{"compound": "rhombohedral AgPt", "space_group": "R-3m", "system": "+1% biaxial strain in the (0001) plane", "method": "rSCAN", "density of states within about 0.2 eV of the Fermi level [states/eV per atom]": 0.663, "mean Fermi velocity [10⁵ m/s]": 5.431}
{"compound": "cubic Co2ReSi", "space_group": "Fm-3m", "method": "DFT-HSE06", "density of states within about 0.2 eV of the Fermi level [states/eV per atom]": 0.230, "spin polarisation near the Fermi level [%]": 80.08, "largest spin moment on one atom [μB]": 1.765}
{"compound": "tetragonal CGeSi", "space_group": "I-4m2", "system": "+3% biaxial strain in the (001) plane, other dimensions held", "method": "OFR2", "density of states within about 0.2 eV of the Fermi level [states/eV per atom]": 0.059}
{"compound": "rock-salt HgSe", "space_group": "Fm-3m", "system": "started as rocksalt", "method": "HSE12", "density of states within about 0.2 eV of the Fermi level [states/eV per atom]": 0.367, "mean Fermi velocity [10⁵ m/s]": 6.628}
{"compound": "hexagonal Au2CdGa", "space_group": "P63/mmc", "method": "DFT-PBEsol", "density of states within about 0.2 eV of the Fermi level [states/eV per atom]": 0.198}
{"compound": "monoclinic Al5Ru2Ti", "space_group": "Cm", "method": "DFT-HSE06", "density of states within about 0.2 eV of the Fermi level [states/eV per atom]": 0.431}
{"compound": "tetragonal Au3Hf5", "space_group": "P4/mmm", "method": "BEEF-vdW", "density of states within about 0.2 eV of the Fermi level [states/eV per atom]": 0.688}
{"compound": "tetragonal Ir2LaZn2", "space_group": "I4/mmm", "system": "+5.4% shear strain between [100] and [001]", "method": "HISS", "density of states within about 0.2 eV of the Fermi level [states/eV per atom]": 0.285, "energy relative to the unstrained cell [meV/atom]": 4.377, "shear stress [GPa]": 1.310}
{"compound": "hexagonal B6MgNb2", "space_group": "P6/mmm", "method": "AM05", "density of states within about 0.2 eV of the Fermi level [states/eV per atom]": 0.162}
{"compound": "monoclinic AlTa5", "space_group": "C2/m", "method": "rev-vdW-DF2", "density of states within about 0.2 eV of the Fermi level [states/eV per atom]": 0.828}
{"compound": "trigonal Hg2PbTe3", "space_group": "P-3m1", "system": "at 2 GPa", "method": "DFT-r2SCAN", "density of states within about 0.2 eV of the Fermi level [states/eV per atom]": 0.277}
{"compound": "tetragonal Pd2PtW", "space_group": "I4/mmm", "system": "+4.5% biaxial strain in the (001) plane, other dimensions held", "method": "MS-B86bl", "density of states within about 0.2 eV of the Fermi level [states/eV per atom]": 0.702, "mean Fermi velocity [10⁵ m/s]": 3.946}
{"compound": "rhombohedral Ir3Ru3V2", "space_group": "R-3m", "system": "+5.4% shear strain between [0001] and [11-20]", "method": "optB88-vdW", "density of states within about 0.2 eV of the Fermi level [states/eV per atom]": 0.827, "energy relative to the unstrained cell [meV/atom]": 17.88, "shear stress [GPa]": 7.755}
{"compound": "trigonal Ag7Sn2", "space_group": "P-3m1", "method": "MS0", "density of states within about 0.2 eV of the Fermi level [states/eV per atom]": 0.233}
{"compound": "SnSe", "space_group": "P63/mmc", "method": "rSCAN", "density of states within about 0.2 eV of the Fermi level [states/eV per atom]": 0.157, "mean Fermi velocity [10⁵ m/s]": 5.850}
{"compound": "monoclinic PtTa2Te6", "space_group": "C2/m", "system": "at 2 GPa", "method": "rev-vdW-DF2", "density of states within about 0.2 eV of the Fermi level [states/eV per atom]": 0.401}